Crystal	Space group	Functional	Result
orthorhombic InGaAlAs3	Imm2	PET-OMAD-S (machine-learned potential)	formation enthalpy -0.30 eV atom⁻¹
AuAlSe2	P63/mmc	SevenNet-0 (machine-learned potential)	Voigt–Reuss–Hill shear modulus 17.96 GPa; isotropic Young's modulus in the Voigt–Reuss–Hill (VRH) scheme 48.88 GPa; elastic constant C11 69.29 GPa; elastic constant C12 24.82 GPa; elastic constant C13 46.61 GPa; elastic constant C33 254.9 GPa